DFT results

| compound | symmetry | system | theory | result |
|---|---|---|---|---|
| V4C2SSe | P-6m2 | - | r²SCAN+SOC | mean density of states in a window of roughly ±0.2 eV centred on E_F 0.630 states/eV per atom |
| phosphorus pentafluoride | P63/mmc | at p = 1 GPa | PET-MAD-S 1.6+D3(BJ) (machine-learned potential) | atomic volume 12 Å^3/atom |